DFT results

formula & system & method & remark & result \\
\hline
hexagonal MoSi$_2$(10$\bar{1}$1), Si-terminated, with one Si at 4.5 Å depth replaced by Sn & - & rev-vdW-DF2 & this method missed its lab check on pure metals & energy to substitute tin for silicon, with solid α-tin and solid silicon as reservoirs 1.98 eV \\
Pt in place of one Ti atom 3.8 Å below the Si/Ti-terminated Ti5Si3(0001) surface & - & BEEF-vdW on rescaled rev-vdW-DF2 geometries & the same calculation in rev-vdW-DF2 missed its lab check on pure metals & formation energy of substitutional Pt on the Ti site (referenced to the elemental solids) 0.18 eV \\
Ge in place of one Si atom 2.1 Å below the Sc-terminated ScSi(010) surface & axes c < a < b & rev-vdW-DF2 & this method missed its lab check on pure metals; run without spin, though it may be magnetic & formation energy of substitutional Ge on the Si site (referenced to the elemental solids) 0.01 eV \\
Sc substituting for one Ti atom at a depth of 2.2 Å in Ti(0001) & - & r2SCAN+rVV10 on rescaled rev-vdW-DF2 geometries & the same calculation in rev-vdW-DF2 missed its lab check on pure metals; magnetic, but relaxed without spin & formation energy of substitutional Sc on the Ti site (referenced to the elemental solids) 0.38 eV; segregation energy relative to the equivalent site 4.5 Å below the surface (negative if this site is favored) 0.13 eV \\